Calculated properties

SrN6 (Fddd, orthorhombic), O atom occupying a N lattice site (O_N) (3-fold site), 1/36 substitution / DFT (r2SCAN) / energy of substitution -0.6 eV
Ta2Nb3C2N3 (P3m1, trigonal), P atom occupying a C lattice site (P_C) (next to 6 Ta), 1/8 substitution / mBEEF (remark: doubtful: it includes the strain energy of another functional's geometry) / energy of substitution 0.7 eV
Nb2Fe3Co (R-3m, rhombohedral), Ga atom occupying a Co lattice site (Ga_Co), 1/4 substitution / hybrid DFT (HSE06) (remark: doubtful: it includes the strain energy of another functional's geometry) / energy of substitution -0.1 eV
α-ZrCr2, W atom occupying a Zr lattice site (W_Zr), 1/8 substitution / PET-OMAD-S (machine-learned potential) / energy of substitution 0.4 eV
WAl5 (P6_322, hexagonal), Mo atom occupying an Al lattice site (Mo_Al) (site 3 of 3), 1/30 substitution / r2SCAN+SOC (remark: doubtful: it includes the strain energy of another functional's geometry) / energy of substitution 0.7 eV
4H-Ge, substitutional Te (Te_Ge) (site 2 of 2), 1/72 substitution / DFT (LDA) (remark: doubtful: it includes the strain energy of another functional's geometry) / energy of substitution 1.2 eV
Nb2Tl5S4Cl9 (Immm, orthorhombic), Pb atom occupying a Tl lattice site (Pb_Tl) (6-fold site), 1/10 substitution / hybrid DFT (HSE06) / energy of substitution 1.5 eV
Ca3SiO (Imma, orthorhombic), S atom occupying an O lattice site (S_O), 1/6 substitution / MACE-MPA-0 (machine-learned potential) / energy of substitution 3.7 eV
WP2 (Cmc2_1, orthorhombic), Zn atom occupying a W lattice site (Zn_W), 1/12 substitution / vdW-DF-cx (remark: doubtful: it includes the strain energy of another functional's geometry) / energy of substitution 2.7 eV
Cs2AgNbSe4 (Fddd, orthorhombic), Ti atom occupying a Nb lattice site (Ti_Nb), 1/4 substitution / r2SCAN+D3(BJ)-ATM (remark: doubtful: it includes the strain energy of another functional's geometry) / energy of substitution 0.2 eV
Nb3Mo4 (R-3, rhombohedral), Ta atom occupying a Nb lattice site (Ta_Nb), 1/12 substitution / hybrid DFT (HSE06) / energy of substitution -0.2 eV
Bi3SbSe3Te3 (Cm), Sn substituting for Bi (site 1 of 3), 1 in 12 / DFT (LDA) (remark: doubtful: it includes the strain energy of another functional's geometry) / energy of substitution 0.2 eV
La3InO6 (Cmc2_1, orthorhombic), P atom occupying an O lattice site (P_O) (site 4 of 4), 1/24 substitution / DFT-PBEsol / energy of substitution 5.5 eV
IrPdNi2Si2 (P4mm, tetragonal), Ge atom occupying a Si lattice site (Ge_Si) (next to 1 Ir, 4 Ni and 4 Pd), 1/8 substitution / PET-OMAD-S (machine-learned potential) / energy of substitution 0.8 eV
Hf3Rh2In3 (P31m, trigonal), Zn atom occupying an In lattice site (Zn_In), 1/18 substitution / r2SCAN+SOC (remark: doubtful: it includes the strain energy of another functional's geometry) / energy of substitution 0.3 eV
La2Ni4GeP3 (Cmm2), As substituting for P (site 3 of 3), 1 in 9 / GAM (remark: doubtful: it includes the strain energy of another functional's geometry) / energy of substitution 0.3 eV
Ti4InGeN2 (P-6m2, hexagonal), C atom occupying a N lattice site (C_N), 1/8 substitution / DFT-PBEsol / energy of substitution 1.6 eV
Li7TaO6 (R3), Sn substituting for Li (site 1 of 3), 1 in 14 / optB88-vdW (remark: doubtful: it includes the strain energy of another functional's geometry) / energy of substitution 5.9 eV
CrGaAl2 (I4/mmm, tetragonal), Sb atom occupying a Cr lattice site (Sb_Cr), 1/8 substitution / hybrid DFT (HSE06) / energy of substitution 2.4 eV
CoNb3S6 (P6_322, hexagonal), Sb atom occupying a Nb lattice site (Sb_Nb) (site 1 of 2), 1/12 substitution / DFT-PBEsol / energy of substitution 5.1 eV
SrCa2YPt (P2/m), Ba substituting for Sr, 1 in 6 / DFT (r2SCAN) (remark: doubtful: it includes the strain energy of another functional's geometry) / energy of substitution 0.0 eV
chalcopyrite AgInS2 (I-42d, tetragonal), As atom occupying an In lattice site (As_In), 1/10 substitution / PET-OMat-S (machine-learned potential) / energy of substitution 2.0 eV
TiVCrMn (P4mm, tetragonal), Fe atom occupying a Mn lattice site (Fe_Mn), 1/8 substitution / OFR2 (remark: doubtful: it includes the strain energy of another functional's geometry) / energy of substitution -0.2 eV
6H-SiC (P63mc), O substituting for C (site 3 of 3), 1 in 24 / DFT (r2SCAN) (remark: doubtful: the cell, or its vacuum, may be too small for this result) / energy of substitution -0.3 eV